Simulation summary

amorphous InGaZnO4 of low density (4.75 g/cm³), O atom (bonded to 3 In at 2.07 to 2.08 Å), defect-free, quenched sample 5 by DFT-r2SCAN (remark: such values missed their lab check; a learned potential made the glass) -> ¹⁷O QCC (C_Q) 3.60 MHz, quadrupolar asymmetry 0.32
amorphous In-Ga-Zn oxide (In:Ga:Zn = 2:2:1), O atom (bonded to 2 Ga and 1 Zn; 2.84 Å from the defect) at interstitial H (charge -1; as H on metal; nearest metals In at 1.9 Å, In at 2.0 Å, Ga at 2.6 Å, Ga at 3.1 Å and In at 3.1 Å) by DFT-r2SCAN (remark: such values missed their lab check; a learned potential made the glass; usually not the lowest form at this charge) -> ¹⁷O QCC (C_Q) 5.21 MHz, quadrupolar asymmetry 0.71
amorphous In-Ga-Zn oxide (In:Ga:Zn = 1:3:6), O atom (bonded to 2 Ga and 1 Zn; 3.42 Å from the defect) at interstitial H (charge -1; as H on metal; nearest metals Ga at 1.6 Å, Zn at 1.9 Å, Ga at 2.5 Å, Zn at 3.2 Å and Zn at 3.5 Å) by LAK on r2SCAN geometries (remark: such values missed their lab check; a learned potential made the glass; usually not the lowest form at this charge) -> ¹⁷O QCC (C_Q) 4.83 MHz
amorphous InGaZnO_x (In/Ga/Zn molar ratio 1/1/2), O atom (bonded to 2 In, 1 Ga and 1 Zn; 3.86 Å from the defect) at interstitial H (charge -1; as H on metal; nearest metals Zn at 1.7 Å, Zn at 1.7 Å, Zn at 2.7 Å, In at 2.9 Å and Zn at 3.0 Å) by HSE06 on r2SCAN geometries (remark: such values missed their lab check; a learned potential made the glass; usually not the lowest form at this charge) -> ¹⁷O QCC (C_Q) -3.16 MHz
amorphous In-Ga-Zn oxide (In:Ga:Zn = 10:1:1), O atom (bonded to 4 In at 2.18 to 2.31 Å), defect-free, quenched sample 1 by LAK on r2SCAN geometries (remark: such values missed their lab check; a learned potential made the glass) -> ¹⁷O QCC (C_Q) 1.10 MHz
amorphous In-Ga-Zn oxide (In:Ga:Zn = 2:1:1), O atom (bonded to 2 In and 2 Ga; to 2 In and 1 Ga without the defect; 3.00 Å from the defect) at an O vacancy holding one H (charge -1; as H on metal; the missing O was bonded to 2 Ga and 1 Zn; nearest metals Ga at 1.7 Å, Ga at 1.9 Å, Zn at 2.4 Å, Ga at 2.6 Å and Ga at 3.7 Å) by LAK on r2SCAN geometries (remark: such values missed their lab check; a learned potential made the glass; the structure isn't a minimum in HSE06; metals trap two of the electrons, and in HSE06 such forms are almost never as stable as charge +1) -> ¹⁷O QCC (C_Q) 4.45 MHz
amorphous InGaZnO_x (In/Ga/Zn molar ratio 4/2/3), O atom (bonded to 1 In and 2 Ga at 1.84 to 2.20 Å), defect-free, quenched sample 3 by DFT-r2SCAN (remark: such values missed their lab check; a learned potential made the glass) -> ¹⁷O QCC (C_Q) 4.97 MHz, quadrupolar asymmetry 0.87
amorphous In-Zn oxide (In:Zn = 5:1), O atom (bonded to 3 In; 3.49 Å from the defect) at interstitial H (charge +1; as a hydroxyl; nearest metals In at 2.5 Å, In at 2.7 Å, In at 2.8 Å, In at 2.8 Å and In at 2.9 Å) by LAK on r2SCAN geometries (remark: such values missed their lab check; a learned potential made the glass) -> ¹⁷O QCC (C_Q) 4.40 MHz
amorphous In-Ga oxide (In:Ga = 2:1), O atom (bonded to 2 In and 1 Ga; to 3 In and 1 Ga without the defect; 3.06 Å from the defect) at an O vacancy holding one H (charge -1; as H on metal; the missing O was bonded to 2 In and 1 Ga; nearest metals In at 1.4 Å, In at 1.9 Å, Ga at 2.2 Å, In at 3.4 Å and In at 3.4 Å) by LAK on r2SCAN geometries (remark: such values missed their lab check; a learned potential made the glass; metals trap two of the electrons, and in HSE06 such forms are almost never as stable as charge +1; the sign means little, as η is near 1) -> ¹⁷O QCC (C_Q) 4.40 MHz
a-InZnO (In:Zn = 1:1), O atom (bonded to 4 In; 2.77 Å from the defect) at interstitial H (charge -1; as H on metal; nearest metals In at 1.7 Å, In at 1.9 Å, In at 2.7 Å, In at 2.8 Å and In at 3.4 Å) by HSE06 on r2SCAN geometries (remark: such values missed their lab check; a learned potential made the glass; usually not the lowest form at this charge) -> ¹⁷O QCC (C_Q) 2.11 MHz
amorphous InGaZnO_x (In/Ga/Zn molar ratio 1/1/4), O atom (bonded to 1 In and 3 Zn at 1.96 to 2.11 Å) (the higher in coupling of 2 such), defect-free, quenched sample 4 by r2SCAN with semicore states (remark: such values missed their lab check; a learned potential made the glass) -> ¹⁷O QCC (C_Q) 2.02 MHz